Calculated properties

TaNbC2 [R3m] by r²SCAN -> ⟨V_Bader⟩(Ta) 10.6 Å^3, ⟨V_Bader⟩(Nb) 11.8 Å^3, ⟨V_Bader⟩(C) 11.6 Å^3
Ca2PuTiN4 [P2/m] by r²SCAN -> ⟨V_Bader⟩(Ca) 11.7 Å^3, ⟨V_Bader⟩(Pu) 15.8 Å^3, ⟨V_Bader⟩(Ti) 8.4 Å^3, ⟨V_Bader⟩(N) 14.5 Å^3
NaCaPaO4 [Imma] by r²SCAN -> ⟨V_Bader⟩(Na) 10.4 Å^3, ⟨V_Bader⟩(Ca) 12.0 Å^3, ⟨V_Bader⟩(Pa) 16.6 Å^3, ⟨V_Bader⟩(O) 19.1 Å^3
Mn3Cr2Sn(PO4)6 [P1] by r2SCAN+U -> ⟨V_Bader⟩(Mn) 8.4 Å^3, ⟨V_Bader⟩(Cr) 8.9 Å^3, ⟨V_Bader⟩(Sn) 9.8 Å^3, ⟨V_Bader⟩(P) 2.8 Å^3, ⟨V_Bader⟩(O) 14.9 Å^3
Rb3Mn2Br4Cl3 [Immm] by r2SCAN+U+rVV10 -> ⟨V_Bader⟩(Rb) 28.5 Å^3, ⟨V_Bader⟩(Mn) 11.5 Å^3, ⟨V_Bader⟩(Br) 39.4 Å^3, ⟨V_Bader⟩(Cl) 29.9 Å^3
Ca2Ga3Al5 [P-4m2] by r²SCAN -> ⟨V_Bader⟩(Ca) 14.9 Å^3, ⟨V_Bader⟩(Ga) 25.9 Å^3, ⟨V_Bader⟩(Al) 19.1 Å^3
Na2CdSi2S6 [Cc] by r²SCAN -> ⟨V_Bader⟩(Na) 10.6 Å^3, ⟨V_Bader⟩(Cd) 19.6 Å^3, ⟨V_Bader⟩(Si) 5.7 Å^3, ⟨V_Bader⟩(S) 34.2 Å^3
SrPtSnSi2 [I4mm] by r²SCAN -> ⟨V_Bader⟩(Sr) 18.5 Å^3, ⟨V_Bader⟩(Pt) 26.7 Å^3, ⟨V_Bader⟩(Sn) 25.0 Å^3, ⟨V_Bader⟩(Si) 17.9 Å^3
Ni2IrSe4 [Imma] by r²SCAN -> ⟨V_Bader⟩(Ni) 12.6 Å^3, ⟨V_Bader⟩(Ir) 16.9 Å^3, ⟨V_Bader⟩(Se) 21.7 Å^3
Ba3Fe2PtO9 [P-3m1] by r2SCAN+U -> ⟨V_Bader⟩(Ba) 20.8 Å^3, ⟨V_Bader⟩(Fe) 7.7 Å^3, ⟨V_Bader⟩(Pt) 11.1 Å^3, ⟨V_Bader⟩(O) 12.1 Å^3
CeNiIn [P-62m] by r²SCAN -> ⟨V_Bader⟩(Ce) 21.5 Å^3, ⟨V_Bader⟩(Ni) 19.0 Å^3, ⟨V_Bader⟩(In) 23.0 Å^3
SrCuPu2N4 [Cmcm] by r²SCAN -> ⟨V_Bader⟩(Sr) 17.4 Å^3, ⟨V_Bader⟩(Cu) 10.8 Å^3, ⟨V_Bader⟩(Pu) 16.3 Å^3, ⟨V_Bader⟩(N) 13.9 Å^3
BSeF [C2/m] by r2SCAN+rVV10 -> ⟨V_Bader⟩(B) 4.7 Å^3, ⟨V_Bader⟩(Se) 27.8 Å^3, ⟨V_Bader⟩(F) 16.2 Å^3
YRh5SnP2 [P4/mmm] by r²SCAN -> ⟨V_Bader⟩(Y) 13.6 Å^3, ⟨V_Bader⟩(Rh) 16.2 Å^3, ⟨V_Bader⟩(Sn) 15.3 Å^3, ⟨V_Bader⟩(P) 14.2 Å^3
NbV2W [P4/mmm] by r²SCAN -> ⟨V_Bader⟩(Nb) 17.5 Å^3, ⟨V_Bader⟩(V) 11.5 Å^3, ⟨V_Bader⟩(W) 19.7 Å^3
SrY2Ir2 [I4/mmm] by r²SCAN -> ⟨V_Bader⟩(Sr) 20.8 Å^3, ⟨V_Bader⟩(Y) 17.1 Å^3, ⟨V_Bader⟩(Ir) 36.8 Å^3